Calculated properties

r2SCAN predicts that orthorhombic La2Zn2Ga (No. 65) has an ε2 at 0.5 eV excluding the intraband (Drude) term of 57, an ε2 at 0.75 eV excluding the intraband (Drude) term of 40, an ε2 at 1 eV excluding the intraband (Drude) term of 33, an ε2 at 1.25 eV excluding the intraband (Drude) term of 28, an ε2 at 1.5 eV excluding the intraband (Drude) term of 26 and an ε2 at 2 eV excluding the intraband (Drude) term of 20.

r2SCAN gives cubic Nb6WSn (No. 200) a 5p-projected electron count per Sn site in the occupied bands of 2.8 and a Sn 5p-band center vs. EF (occupied states) of -3.39 eV.

r2SCAN predicts that tetragonal Sr2AgZn4Al3 (No. 115) has a 4d-projected electron count per Ag site in the occupied bands of 9.8, an Ag 4d-band center vs. EF (occupied states) of -5.11 eV, a 3d-projected electron count per Zn site in the occupied bands of 10, a Zn 3d-band center vs. EF (occupied states) of -7.48 eV, a 3p-projected electron count per Al site in the occupied bands of 3.2 and an Al 3p-band center vs. EF (occupied states) of -2.22 eV.

r2SCAN+rVV10 predicts that BeHfTe (Cmcm) has a DOS(EF) (with SOC) of 0.20 per eV per atom.